Simulation summary

Compound  System  Theory  Remark  log10 of the fractional coverage of physisorbed or chemisorbed intact molecules in equilibrium with the gas at 250 °C, not counting reactions
amorphous HfO2 with 6.7×10¹⁴ OH/cm²  HfCl4 adsorbed on a full inhibitor layer of p-toluidine (bound by toluidine + OH* → C7H8N* + H2O; 4.2 per nm²), 1.19 nm² surface unit cell, gas-phase pressure of 10 Pa  transition-state theory on optB88-vdW//r2SCAN+rVV10  not checked against measurements; one patch of a glass that a learned potential made; with estimated vibrations  -8.3
W(110) (clean surface)  tris(tert-butoxy)(hydroxy)silane adsorbed on a full inhibitor layer of butanethiol (bound by BuSH → C4H9S* + ½ H2; 6.1 per nm²), 1.48 nm² surface unit cell, gas-phase pressure of 10 Pa  transition-state theory on rev-vdW-DF2//r2SCAN+rVV10  not checked against measurements; with estimated vibrations  -11.3
clean TiN(100)  (ethylcyclopentadienyl)(pyrrolyl)ruthenium adsorbed on a full inhibitor layer of bis(dimethylamino)dimethylsilane (bound by SiMe2(NMe2)2 → SiC4H12N* + C2H6N*; 1.1 per nm²), 1.78 nm² surface unit cell, gas-phase pressure of 10 Pa  transition-state theory on r2SCAN+rVV10  not checked against measurements; its electronic state is in doubt; with estimated vibrations  -8.1
Cu(111) (clean surface)  (2,4-dimethylpentadienyl)(ethylcyclopentadienyl)ruthenium adsorbed on a full inhibitor layer of acetic acid (bound by AcOH → C2H3O2* + ½ H2; 6.7 per nm²), 1.48 nm² surface unit cell, gas-phase pressure of 10 Pa  transition-state theory on optB88-vdW//r2SCAN+rVV10  not checked against measurements; with estimated vibrations  -10.3
amorphous SiO2 with 4.1×10¹⁴ OH/cm²  tricarbonyl(trimethylenemethane)ruthenium adsorbed on a full inhibitor layer of phenylphosphonic acid (bound by PhPO3H2 + OH* → PC6H6O3* + H2O; 3.4 per nm²), 1.45 nm² surface unit cell, gas-phase pressure of 10 Pa  transition-state theory on r2SCAN+rVV10  not checked against measurements; one patch of a glass that a learned potential made; the slab has a lower form; with estimated vibrations  -8.8